Calculated properties

In2GeSiO7 (Cm, No. 8) (+1% biaxial strain in the (010) plane) was studied in DFT (PBEsol), where its energy relative to the unstrained cell equals 1.333 meV/atom and its mean in-plane stress, positive in tension equals 1.740 GPa.
Ga3P2As (Cc, No. 9) (-3% biaxial strain in the (001) plane, other dimensions held) was studied in PET-OMat-S (machine-learned potential), where its energy relative to the unstrained cell equals 23.54 meV/atom and its mean in-plane stress, positive in tension equals -6.112 GPa.
Within DFT-LDA, Cs2HgF4 (I4/mmm) (+3% biaxial strain in the (001) plane, other dimensions held) is found to have an energy relative to the unstrained cell of 9.141 meV/atom and a mean in-plane stress, positive in tension of 2.140 GPa.
Within DFT (PBE), HfO2 (P42/nmc) (-1% biaxial strain in the (001) plane) is found to have an energy relative to the unstrained cell of 4.336 meV/atom and a mean in-plane stress, positive in tension of -5.902 GPa.
Within GFN1-xTB (tight binding), ordered Sn0.5Ge0.5 (Imm2, No. 44) (+2% biaxial strain in the (010) plane, other dimensions held) is found to have an energy relative to the unstrained cell of 9.547 meV/atom and a mean in-plane stress, positive in tension of 2.530 GPa.
ordered In0.5Al0.5Bi (P-4m2, No. 115) (+1.6% biaxial strain in the (001) plane) was studied in PET-MAD-S 1.6 (machine-learned potential), where its energy relative to the unstrained cell equals 3.208 meV/atom and its mean in-plane stress, positive in tension equals 0.912 GPa.
Within DFT (PBE), Zn5MgO6 (P-4m2, No. 115) (+1.5% uniaxial strain along [100]) is found to have an energy relative to the unstrained cell of 1.014 meV/atom and a uniaxial stress, positive in tension of 1.831 GPa.
NbZrHf2O8 (Pmm2, No. 25) (+2.4% uniaxial strain along [001], other dimensions held) was studied in MACE-MPA-0 (machine-learned potential), where its energy relative to the unstrained cell equals 5.777 meV/atom and its uniaxial stress, positive in tension equals 6.439 GPa.
Within MACE-MPA-0 (machine-learned potential), PdCuAu (P2/m, No. 10) (+3.6% shear strain between [100] and [010]) is found to have an energy relative to the unstrained cell of 3.611 meV/atom and a shear stress of 2.091 GPa.
Within PET-OMat-S+D3(BJ) (machine-learned potential), NdNaS2 (R-3m, No. 166) (-0.5% biaxial strain in the (0001) plane) is found to have an energy relative to the unstrained cell of 0.422 meV/atom and a mean in-plane stress, positive in tension of -0.573 GPa.
Within DFT-LDA, gray As (R-3m, No. 166) (-1.2% uniaxial strain along [1-100]) is found to have an energy relative to the unstrained cell of 0.994 meV/atom and a uniaxial stress, positive in tension of -1.239 GPa.
Within MACE-MPA-0 (machine-learned potential), Ni7Si4 (P-6m2, No. 187) (-0.5% biaxial strain in the (0001) plane) is found to have an energy relative to the unstrained cell of 0.820 meV/atom and a mean in-plane stress, positive in tension of -2.274 GPa.
MoW3S7Se (P3m1, No. 156) (-1.5% uniaxial strain along [1-100], other dimensions held) was studied in MACE-MPA-0+D3(BJ) (machine-learned potential), where its energy relative to the unstrained cell equals 3.390 meV/atom and its uniaxial stress, positive in tension equals -4.067 GPa.
Os2Cd2O7 (Fd-3m, No. 227) (-2% uniaxial strain along [111]) was studied in PET-OMAD-S (machine-learned potential), where its energy relative to the unstrained cell equals 3.740 meV/atom and its uniaxial stress, positive in tension equals -4.927 GPa.
Within PET-OMat-S (machine-learned potential), TaTiGe2Si2 (F222, No. 22) (-2.25% uniaxial strain along [100], other dimensions held) is found to have an energy relative to the unstrained cell of 7.149 meV/atom and a uniaxial stress, positive in tension of -6.862 GPa.
Within DFT (PBE), Sn2CdMgO6 (R3, No. 146) (-1.5% biaxial strain in the (11-20) plane) is found to have an energy relative to the unstrained cell of 4.273 meV/atom and a mean in-plane stress, positive in tension of -3.460 GPa.
Within PET-MAD-S 1.6 (machine-learned potential), LiKHI (P4mm, No. 99) (+1.5% biaxial strain in the (100) plane) is found to have an energy relative to the unstrained cell of 1.585 meV/atom and a mean in-plane stress, positive in tension of 0.578 GPa.
Within MACE-MPA-0 (machine-learned potential), ordered AlP0.5As0.5 (R3m, No. 160) (+2% biaxial strain in the (0001) plane) is found to have an energy relative to the unstrained cell of 9.533 meV/atom and a mean in-plane stress, positive in tension of 3.410 GPa.
ordered Sc0.5Al0.5N (P-6m2, No. 187) (+4.5% shear strain between [1-100] and [0001]) was studied in MACE-MPA-0 (machine-learned potential), where its energy relative to the unstrained cell equals 10.82 meV/atom and its shear stress equals 6.589 GPa.
NiAuIn2 (P2/m) (+0.75% biaxial strain in the (100) plane) was studied in DFT (PBE) (remark: doubtful), where its energy relative to the unstrained cell equals 0.773 meV/atom.
m-ZrO2 (+1.6% biaxial strain in the (010) plane, other dimensions held) was studied in rigid-ion Morse (force field), where its energy relative to the unstrained cell equals 6.762 meV/atom and its mean in-plane stress, positive in tension equals 5.631 GPa.
ordered Mo0.5W0.5O3 (P4mm, No. 99) (+2.25% biaxial strain in the (001) plane, other dimensions held) was studied in LAK, where its energy relative to the unstrained cell equals 19.58 meV/atom and its mean in-plane stress, positive in tension equals 9.890 GPa.
TiPdZn2 (P4/mmm) (+0.8% biaxial strain in the (100) plane) was studied in MACE-MPA-0 (machine-learned potential), where its energy relative to the unstrained cell equals 0.275 meV/atom and its mean in-plane stress, positive in tension equals 0.386 GPa.
Within MACE-MPA-0 (machine-learned potential), RuCo11 (Pmm2) (-3% biaxial strain in the (001) plane) is found to have an energy relative to the unstrained cell of 27.09 meV/atom and a mean in-plane stress, positive in tension of -13.90 GPa.
SnPbI6 (R3, No. 146) (+2.25% shear strain between [1-100] and [0001]) was studied in PBE+D3(BJ), where its energy relative to the unstrained cell equals 0.352 meV/atom and its shear stress equals 0.121 GPa.
VGaAg2Te4 (I-4, No. 82) (+2% uniaxial strain along [001]) was studied in SevenNet-0 (machine-learned potential), where its energy relative to the unstrained cell equals 0.733 meV/atom and its uniaxial stress, positive in tension equals 0.378 GPa.
Within PBE+D3(BJ), ZnSiN2 (R3m, No. 160) (+0.8% biaxial strain in the (0001) plane) is found to have an energy relative to the unstrained cell of 1.537 meV/atom and a mean in-plane stress, positive in tension of 3.104 GPa.
Ni2FeMn (I-4m2, No. 119) (+3.6% biaxial strain in the (001) plane) was studied in MEAM (force field) (remark: not the ground state), where its energy relative to the unstrained cell equals 15.94 meV/atom and its mean in-plane stress, positive in tension equals 5.318 GPa.
NiAs-type BaO (P63/mmc) (-2.4% uniaxial strain along [1-100], other dimensions held) was studied in rigid-ion Morse (force field), where its energy relative to the unstrained cell equals 2.913 meV/atom and its uniaxial stress, positive in tension equals -1.867 GPa.
A two-dimensional (2D) nanosheet of CdPSe3 (+1% biaxial strain in its plane) was studied in PET-MAD-S 1.6+D3(BJ) (machine-learned potential) (remark: doubtful), where its energy relative to the unstrained cell equals 1.539 meV/atom and its mean in-plane stress, positive in tension equals 0.657 N/m.
Within SCAN, a two-dimensional (2D) nanosheet of C (+2.4% uniaxial strain in its plane, at right angles to a shortest lattice vector) is found to have an energy relative to the unstrained cell of 15.53 meV/atom and a uniaxial stress, positive in tension of 8.215 N/m.
Within MACE-MPA-0 (machine-learned potential), Zn2CdMgO4 (P3m1, No. 156) (-2.25% biaxial strain in the (0001) plane, other dimensions held) is found to have an energy relative to the unstrained cell of 10.55 meV/atom and a mean in-plane stress, positive in tension of -5.934 GPa.